With DFT (r2SCAN), we obtain for cubic Mn3RuN (Pm-3m) a ΔEf of -0.31 eV per atom.

Calculations on cubic CaZr3As4 (Pm-3m) with DFT (r2SCAN) yield a net magnetization of 0.00 μB/atom.

Calculations on rhombohedral Ca3NbON3 (R3m) (temperature: 600, bands: hse06, doping: 21) with Boltzmann transport at a constant relaxation time (r²SCAN's bands fitted to HSE06's, with spin-orbit coupling) yield a Seebeck coefficient at 600 K and a hole concentration of 10²¹ cm⁻³ in the constant relaxation time approximation of 108 μV/K, a conductivity effective mass m*c at 600 K for a hole concentration of 10²¹ cm⁻³ of 2.48 m_0, a hole complexity factor at 600 K and p = 10²¹ cm⁻³ of 0.7, a p-type power factor maximised over carrier concentration at 600 K for a 10 fs scattering time of 13.8 μW/(cm K²), a doping-optimized p-type power factor along the most favorable axis at 600 K for a 10 fs scattering time of 14.5 μW/(cm K²) and a p-type power factor anisotropy at 600 K (best-axis peak over worst-axis value at the same doping) of 1.1.

Calculations on tetragonal BeSb2 (I41/amd) with r²SCAN+rVV10 yield a calculated VBM–CBM gap of 0.00 eV.

With DFT (r2SCAN), we obtain for hexagonal CaTaN2 (P63/mmc) a net magnetization of 0.00 μB/atom.

Calculations on orthorhombic BaAu2H (Imm2) with DFT (r2SCAN) yield a theoretical density of 9.97 g/cc, a ΔE vs. competing phases of -12 meV atom⁻¹, an atomization energy per atom of 3.43 eV per atom and a density of states at the Fermi energy of 0.20 per eV per atom.

Calculations on Zr2Se3S3 (Pm) with HSE06+D3 yield a net magnetization of 0.00 μB/atom.

As measured, CsCaI3 (Pnma) has a density of 4.1 g/cm³ (single crystal). With DFT (r2SCAN), we obtain for cubic perovskite CsCaI3 a theoretical density of 3.91 g/cc, a ΔE vs. competing phases of 21 meV atom⁻¹ and an atomization energy per atom of 3.15 eV per atom.

With DFT (r2SCAN), we obtain for orthorhombic Li3Ce3RuSi2 (Amm2) a ΔEf of -0.40 eV per atom.

Calculations on hexagonal ArAs2 (P63/mmc) with r²SCAN+D4 yield a theoretical density of 3.46 g/cc and a ΔE vs. competing phases of 24 meV atom⁻¹.

With DFT (r2SCAN), we obtain for cubic Ti3MoC4 (Pm-3m) a volume per atom of 10.1 Å^3/atom.

With PBEsol, for the best-conducting or the mean polarisation, we obtain for tetragonal KNb2O5 (I41/amd) (wavelength: 633, thickness: 10) a lowest plasmon energy for the electric field along the most conductive direction or averaged over directions of 1.50 eV.